Computed values

crystal  system  method  remark  result
bare Cu(111)  Al atom (in C2H6Al; bonded to 2 C, and to 3 Cu of the surface) of the adsorbed product of the step AlHMe2 → AlMe2* + H*, coverage 1.14 per nm²  r²SCAN on r²SCAN+rVV10 geometries  the product may have lower forms  initial-state Bader charge of Al (no core hole) 2.02 e; final-state Bader charge of Al, including the core-hole charge 1.30 e; adsorbate's uptake of Bader electrons in response to core ionisation (overstates the charge transfer) 1.38
bare Al(111)  surface Al atom (bonded to 9 Al, and to Al of the adsorbate; level with the adsorbate-free surface's top heavy atom; one of 3 alike) beside the adsorbed product of the step AlMe2* → AlMe* + Me* (earlier: AlMe3 monomer dissociates at its bond to Me), coverage 0.91 per nm²  r²SCAN on r²SCAN+rVV10 geometries  the product may have lower forms  initial-state Bader charge of Al (no core hole) -0.13 e; final-state Bader charge of Al, including the core-hole charge -1.74 e
OH-terminated amorphous HfO₂ (6.7 OH nm⁻²)  Al atom (bonded to H and 2 C, and to O of the surface) of intact adsorbed AlHMe2, surface coverage 0.84 nm⁻²  r²SCAN on r²SCAN+rVV10 geometries  one small patch, and a learned potential made the glass  initial-state Bader charge of Al (no core hole) 2.32 e; final-state Bader charge of Al, including the core-hole charge 2.42 e; adsorbate's uptake of Bader electrons in response to core ionisation (overstates the charge transfer) 0.25
amorphous Al2O3 with 7.2 OH per nm²  surface Al atom (bonded to 5 O, and to O of the adsorbate; 2.0 Å below the adsorbate-free surface's top heavy atom) beside intact adsorbed Ti(OiPr)4, coverage 0.45 per nm²  r²SCAN on r²SCAN+rVV10 geometries  one small patch, and a learned potential made the glass; the surface is metastable, as it has a lower form; a bond of the surface opens  initial-state Bader charge of Al (no core hole) 2.52 e; final-state Bader charge of Al, including the core-hole charge 2.97 e
pristine Ru(0001)  Al atom (bonded to N, and to 3 Ru of the surface) of intact adsorbed AlH3(NMe3), surface coverage 0.99 nm⁻²  r²SCAN on r²SCAN+rVV10 geometries  -  initial-state Bader charge of Al (no core hole) 2.17 e; final-state Bader charge of Al, including the core-hole charge 1.44 e; adsorbate's uptake of Bader electrons in response to core ionisation (overstates the charge transfer) 1.66